Computed values

L11 CuNi(11-20) surface [R-3m], 6.2 Å thick / GGA-PBEsol / mean density of states in a window of roughly ±0.2 eV centred on EF 1.248 states/eV per atom
Ba2O8P2Sr [R-3m], neutral antisite Sr on the Ba sublattice (Sr_{Ba}), 26-atom supercell / GGA-PBEsol / theoretical largest energy gap near the Fermi level 5.432 eV / theoretical HOMO-LUMO energy gap ΔEHL 5.432 eV
Si6C5Ge [Pmm2], B substituting for C (site 3 of 3), 10% B / PBE+D3(BJ) / mean density of states in a window of roughly ±0.4 eV centred on EF 0.051 states/eV per atom
CNNbTa [Pmm2], O-on-N substitution (O_{N}), 25% O substitution / r²SCAN / mean density of states in a window of roughly ±0.4 eV centred on EF 0.431 states/eV per atom
In, slab model of the (111) surface, t ≈ 9 Å, outermost In atoms replaced with Ta / GGA-PBEsol / mean density of states in a window of roughly ±0.2 eV centred on EF 1.289 states/eV per atom
Mg4Na4PSb3 [Cm], neutral antisite Sb on the P sublattice (Sb_{P}), 48-atom supercell / HSE / theoretical largest energy gap near the Fermi level 1.246 eV / theoretical HOMO-LUMO energy gap ΔEHL 1.246 eV
Cu4Ni(1 0 0) surface [C2/m], 10.7 Å thick / PW91 / mean density of states in a window of roughly ±0.2 eV centred on EF 0.483 states/eV per atom
CCr2NNb2(1 1 0) surface [P4mm], 8.5 Å thick / GGA-PBE (remark: doubtful: it includes the strain energy of another functional's geometry) / surface energy σ 1.95 J/m²
Ru(0001) surface, 12.7 Å thick / GGA-PBE / mean density of states in a window of roughly ±0.2 eV centred on EF 0.979 states/eV per atom
O3SeZn [Pnma] / SevenNet-0 (machine-learned potential) / formation enthalpy -1.06 eV atom⁻¹ [experiment: O3SeZn (phase not stated): formation enthalpy -155.9 kcal/mol (298 K)]
2H-Se2W / r²SCAN+rVV10 / theoretical largest energy gap near the Fermi level 0.960 eV / theoretical HOMO-LUMO energy gap ΔEHL 0.960 eV [experiment: band gap 1.2 eV (n-type)]
AgGeTi(10-10) surface [P-62m], 5.8 Å thick / GGA-PBE / average nearest-neighbour interatomic distance 2.620 angstrom / extent of the slab's atomic coordinates along the surface normal 4.058 angstrom / smallest interatomic separation 2.602 angstrom
CsRb [P4/mmm] / GGA-PBE / mean density of states in a window of roughly ±0.4 eV centred on EF 1.022 states/eV per atom
Ga4Mn [R-3m], Sn-on-Ga substitution (Sn_{Ga}), 1-in-24 replacement / DFT-LDA / mean density of states in a window of roughly ±0.4 eV centred on EF 0.447 states/eV per atom / net magnetic moment of the simulation cell (spin only) 0.000 Bohr magnetons / maximum site-projected spin moment 1.064 Bohr magnetons
S6Sn2Ti, 2D sheet / GGA-PBEsol / IP 6.37 eV
tetragonal NaNbO3 [P4/mbm] / GGA-PBEsol / a-axis length 5.480 angstrom / cell length c 3.956 angstrom / mass density 4.582 g/cm³ / average nearest-neighbour interatomic distance 2.084 angstrom / mean interatomic distance between sodium and its 8 nearest neighbouring atoms 2.623 angstrom [experiment: a = 5.564, c = 3.943 Å (phase II, tetragonal, 873 K); NaNbO3 (orthorhombic, Pbcm): density 4.55 g/cm³]
Nowotny–Juza AsCdLi(1 1 0) surface, 8.9 Å thick / GGA-PBE / CBM depth below vacuum 3.69 eV
GeSi2Sn [P3m1], neutral antisite Si on the Ge sublattice (Si_{Ge}), 36-atom supercell / GGA-PBEsol / mean density of states in a window of roughly ±0.4 eV centred on EF 0.086 states/eV per atom
O2Ti [C2], Cl-on-O substitution (Cl_{O}) (site 3 of 5), 1-in-16 replacement / HSE / theoretical largest energy gap near the Fermi level 3.758 eV / theoretical HOMO-LUMO energy gap ΔEHL 1.063 eV / net magnetic moment of the simulation cell (spin only) 1 Bohr magnetons / maximum site-projected spin moment 0.491 Bohr magnetons [experiment: undoped O2Ti (anatase, I41/amd): band gap 3.21 eV]
Y3ScO6 [R3] / AM05 / formation enthalpy -3.59 eV atom⁻¹
AlN, neutral O in an interstitial position (O_{i}), 36-atom supercell / GGA-PBEsol / maximum host-atom displacement 0.531 angstrom
SbPO4 [P21/m], (010) surface, 10.9 Å film / GGA-PBEsol / CBM depth below vacuum 3.33 eV
AlAsGa3P3 [R3m], neutral vacancy on the Ga sublattice (V_{Ga}), 32-atom supercell / GGA-PBE (remark: doubtful: the moment doesn't fit the electron count, so bands are partly filled on this k-mesh) / theoretical largest energy gap near the Fermi level 1.052 eV / theoretical HOMO-LUMO energy gap ΔEHL 0.000 eV
Ag2GaInSe4(1 0 0) surface [I-4], 12.0 Å thick / PET-OMat-S+D3(BJ) (machine-learned potential) / surface energy σ 0.72 J/m²
Ge2Si3Sn(1 0 0) surface [Imm2], slab thickness 4.1 Å, H-passivated / GGA-PBEsol / CBM depth below vacuum 3.36 eV
epsilon-Fe3N, S-on-N substitution (S_{N}), 1-in-6 replacement / GGA-PBEsol / a-axis length 4.648 angstrom / cell length c 4.311 angstrom / average of the 6 shortest interatomic distances from the doping site 2.103 angstrom / ΔV/V (per-atom volumes) 4.261 %
Au3In [Pmmn], (100) surface, 9.4 Å film / GGA-PBEsol / WF 4.94 eV
wurtzite CdS [P63mc], (10-10) surface, 10.7 Å film / GGA-PBEsol / average nearest-neighbour interatomic distance 2.465 angstrom / extent of the slab's atomic coordinates along the surface normal 8.768 angstrom / smallest interatomic separation 2.400 angstrom
GeMg4O4Se4Sn [Cm] / GGA-PBEsol / mass density 3.841 g/cm³ / average nearest-neighbour interatomic distance 2.062 angstrom / a-axis length 10.87 angstrom / unit cell dimension b 9.140 angstrom / cell length c 5.819 angstrom / angle β between the conventional lattice vectors a and c 91.60 °
β-N4Si3 [P63/m] / LAK / theoretical largest energy gap near the Fermi level 5.410 eV / theoretical HOMO-LUMO energy gap ΔEHL 5.410 eV [experiment: N4Si3 (amorphous): band gap 5.0 eV (298 K)]
PtNiGe2 [Pmn21], (100) surface, 3.6 Å film / WC (remark: doubtful: it includes the strain energy of another functional's geometry) / surface energy σ 1.15 J/m²
GdN3Y2(11-20) surface [P-3m1], 3.4 Å thick / GGA-PBEsol / average nearest-neighbour interatomic distance 2.151 angstrom / extent of the slab's atomic coordinates along the surface normal 1.582 angstrom / smallest interatomic separation 2.149 angstrom